First-principles data

| Crystal | Case | Functional | Remark | Result |
|---|---|---|---|---|
| AlSb (F-43m) with Mg on 3.12% of the Al sites (5.4×10²⁰ cm⁻³) | periodic array of neutral dopants, at the undoped r2SCAN+rVV10 lattice, no spin-orbit coupling | LAK on r2SCAN geometries | not checked against measurements | energy of the L-point electron valley measured from the conduction-band edge, without doping 0.216 eV; doping-induced shift of the L valley relative to the conduction band edge 0.006 eV; Γ-valley offset from the conduction band edge in the undoped material 0.706 eV; Δ(E_Γ − E_c) of the Γ conduction valley on doping 0.018 eV |
| Ga-site-doped GaSb (F-43m) with 2.7×10²⁰ Zn atoms per cm³ (1.56% of that sublattice) | non-SOC calculation, ordered array of charge-neutral dopants, undoped r2SCAN+rVV10 cell parameters | TASK on r2SCAN geometries | not checked against measurements | energy of the L-point electron valley measured from the conduction-band edge, without doping 0.217 eV; doping-induced shift of the L valley relative to the conduction band edge -0.003 eV; energy separation of the Δ valley at 0.81 ΓX from the conduction band edge in the undoped material 0.670 eV; doping-induced shift of the conduction band valley at 0.81 of the way from Γ to X relative to the band edge -0.002 eV |
| Si-site-doped SiGe (F-43m) with 3.7×10²⁰ Se atoms per cm³ (1.56% of that sublattice) | ordered alloy phase, neutral dopant superlattice, r2SCAN cell parameters of the undoped host, -43m symmetry at the dopant, SOC excluded | DFT (r2SCAN) | not checked against measurements; its carriers are neither clearly free nor bound | energy of the L-point electron valley measured from the conduction-band edge, without doping 0.421 eV |
| As-site-doped GaAs (F-43m) with 6.9×10²⁰ Sn atoms per cm³ (3.12% of that sublattice) | periodically repeated neutral dopants, lattice constants fixed at the undoped r2SCAN values, no SOC | TASK on r2SCAN geometries | not checked against measurements | energy of the L-point electron valley measured from the conduction-band edge, without doping 0.337 eV; doping-induced shift of the L valley relative to the conduction band edge 0.007 eV |
| GaAs (F-43m) with Sb on 3.12% of the As sites (6.9×10²⁰ cm⁻³) | periodic array of neutral dopants, at the undoped r2SCAN lattice, no spin-orbit coupling | TASK on r2SCAN geometries | not checked against measurements | energy of the L-point electron valley measured from the conduction-band edge, without doping 0.337 eV; doping-induced shift of the L valley relative to the conduction band edge 0.000 eV |
| F-43m GaP with [Si_P] = 1.5×10²¹ cm⁻³ (6.25% of P sites) | periodically repeated neutral dopants, lattice constants fixed at the undoped r2SCAN values, no SOC | TASK on r2SCAN geometries | not checked against measurements | energy of the L-point electron valley measured from the conduction-band edge, without doping 0.239 eV; doping-induced shift of the L valley relative to the conduction band edge 0.005 eV; Γ-valley offset from the conduction band edge in the undoped material 0.808 eV; Δ(E_Γ − E_c) of the Γ conduction valley on doping 0.082 eV |